Task: estimate the PBE result for a (11-20)-oriented ordered Ga0.5Al0.5N surface in No. 160 (9.4-Å-thick slab) (remark: doubtful: it includes the strain energy of another functional's geometry).
Answer: surface formation energy 2.06 J m⁻²

Task: estimate the r2SCAN result for the (11-20) surface of MgScAlO4 in R3m (8.2 Å film).
Answer: surface formation energy 1.42 J m⁻²